Compound; Symmetry; Case; Functional; Ionization potential [eV]
orthorhombic calcium diselenite; Pbca; (001) surface plane; DFT-r2SCAN; 6.63
orthorhombic As1 Ga1 S1 Zn1; Pmn2₁; (010) surface plane; DFT-r2SCAN; 5.09
orthorhombic Ba2 O5 Sc2; Pbam; (010) surface plane; DFT-r2SCAN; 4.58
orthorhombic Al2 O5 Sn1; Cmcm; (110) surface plane; DFT-r2SCAN; 7.00
hexagonal C6 N6 O3; P6₃/m; (101̄1) surface plane; r2SCAN+rVV10; 7.59
monoclinic B2 Fe1 O4; C2/c; (100) surface plane; DFT-r2SCAN; 4.53
trigonal Ca1 O6 Si1 Te1; P312; (0001) surface plane; DFT-r2SCAN; 4.79
triclinic Ag8 Al1 Bi7 Cl40 K8; P1̄; (112) surface plane; DFT-r2SCAN; 6.26
orthorhombic strontium disilicide; Pnma; (001) surface plane; r2SCAN+rVV10; 3.39
realgar (tetraarsenic tetrasulfide); P2₁/c; (111̄) surface plane; r2SCAN+rVV10; 5.67
orthorhombic Cl1 S1 V1; Pmmn; (001) surface plane; r2SCAN+D4; 6.33
tetragonal platinum(II) sulfide; P4₂/m; (121) surface plane; r2SCAN+rVV10; 5.63
orthorhombic ordered HgTe₀.₂₅Se₀.₇₅; Pmn2₁; (100) surface plane; DFT-r2SCAN; 5.25
orthorhombic Ba3 N4 W1; Pbca; (021) surface plane; DFT-r2SCAN; 2.57
CaAgP; P63/mmc; (10-12) surface; DFT-r2SCAN; 3.41
Mn2Os(CN)6; P-31m; (10-10) surface; DFT-r2SCAN; 6.22
orthorhombic Cu1 Fe1 O5 P1; Pnma; (001) surface plane; r2SCAN+U; 7.04
BeAl2O4; Pnma; (121) surface; DFT-r2SCAN; 7.18
orthorhombic Bi2 S2 Se1; Pnma; (100) surface plane; r2SCAN+rVV10; 5.71
monoclinic As1 O4 Sb1; P2₁/m; (001) surface plane; r2SCAN+rVV10; 6.74
monoclinic Ag1 Hf1 Rb1 Te3; P2₁/m; (101̄) surface plane; r2SCAN+rVV10; 2.54
arsenopyrite-type rhodium diphosphide; P2₁/c; (100) surface plane; DFT-r2SCAN; 5.42
tetragonal Ca1 F4 Pd1; I4/mcm; (100) surface plane; DFT-r2SCAN; 6.95
monoclinic In2 K2 O6 Pb1; C2/m; (001) surface plane; DFT-r2SCAN; 2.65